Computed values

clean silicon (100) surface with p(2×2) dimer buckling, band of the C-C stretch of CH3 bonded to C (one mode per cell) at the reacting site after the step Hf(NEtMe)4 → Hf(NEtMe)3* + NEtMe*, 1.2 nm² cell
functional: GGA-PBEsol
remark: the product may have lower forms
harmonic wavenumber: 1036 cm-1